PBEsol on HSE06 geometries run on α-quartz O2Si in #154, Mg_Si–Mg_Si pair, charge -1, spin 1/2, about C1 symmetry, nucleus: Mg with 4 O at 1.83 to 2.25 Å, part of the defect, 2.25 Å from the atom with the most spin (remark: the isotropic part lacks core polarization) finished: ²⁵Mg Fermi contact term a_iso = 1.74 MHz, anisotropic ²⁵Mg hyperfine coupling constant b (A∥ = a + 2b) = -0.25 MHz
PBEsol on r2SCAN geometries run on reconstructed bare m-HfO2 (001) doped with S on O sites (0.9 nm⁻²), recoil ejection of S from the surface, outward normal impulse on an outermost sulfur atom bound to the surface via 3 hafnium neighbors, 1.06 nm² simulation cell at 0 K (remark: not checked against measurements) finished: rigid dissociation energy for loss of neutral S (no atoms relaxed) = 7.88 eV